Computed values

Crystal & Space group & Theory & Bulk modulus [GPa] \\
\hline
hexagonal Y$_3$Mg$_3$PdZn$_2$ & P$\bar{6}$2m & r²SCAN & 63 \\
monoclinic La$_3$Rh$_2$In$_3$ & C2/m & r²SCAN & 65 \\